Computed values

## amorphous SiO2 with 4.1 OH per nm², band of the Si-O stretch of OH bonded to Si (mixed with the Si-O stretch of O bonded to Ru and Si; the highest in wavenumber of 3 such; one mode per cell) at the reacting site after the step O-H* + O-Ru(C5H5)* → (O)2Ru* + CpH (earlier: RuCp2 binds at O-H and loses Cp as CpH), 1.5 nm² cell
PBEsol results
remark: not checked against measurements; one small patch, and a learned potential made the glass; the product may have lower forms
infrared intensity (per cell, field normal to the surface): 19 km/mol

## uncovered (0001) face of ruthenium, band of the antisymmetric deformation of CH3 bonded to In (4 modes per cell) at the reacting site after the step InMe3 → InMe2* + Me*, 1.0 nm² cell
rev-vdW-DF2 results
remark: not checked against measurements; the product may have lower forms
infrared intensity (per cell, field normal to the surface): 0.0 km/mol

## amorphous InGaZnO4 with 6.9 OH per nm², band of the rock of CH3 bonded to C (mixed with the C-C stretch of CH3 bonded to C; the lower in wavenumber of 2 such; one mode per cell) at the reacting site before the step O-SiH2(NEt2)* + H2O → O-SiH2(OH)* + HNEt2 (earlier: SiH2(NEt2)2 binds at O-H and loses NEt2 as HNEt2), 1.2 nm² cell
PBEsol results
remark: not checked against measurements; one small patch, and a learned potential made the glass; rough, from few k-points
infrared intensity (per cell, summed over both in-plane directions): 0.0 km/mol

## uncovered (110) face of molybdenum, band of the bend of CH bonded to two C and Mo (the 5th highest in wavenumber of 6 such; one mode per cell) at the reacting site after the step aniline → NHPh* + H* (aniline dissociates at a bond to H), 1.1 nm² cell
r2SCAN+rVV10 results
remark: not checked against measurements; the product may have lower forms
infrared intensity (per cell, field normal to the surface): 4.0 km/mol